SrPd2Ga5 (Immm), La substituting for Sr, 1 in 4 | r²SCAN | mean density of states in a window of roughly ±0.4 eV centred on E_F: 0.291 states/eV per atom
Nb6TaTi (Amm2, no. 38) | r²SCAN+SOC | mean density of states in a window of roughly ±0.4 eV centred on E_F: 1.373 states/eV per atom
Rh6LaGe4 (P-6m2, no. 187) | r²SCAN | mean density of states in a window of roughly ±0.4 eV centred on E_F: 0.396 states/eV per atom
RuKO3 (R-3m, no. 166), Ir substitutional on Ru, 1 of 8 replaced | GGA-PBEsol | mean density of states in a window of roughly ±0.4 eV centred on E_F: 0.356 states/eV per atom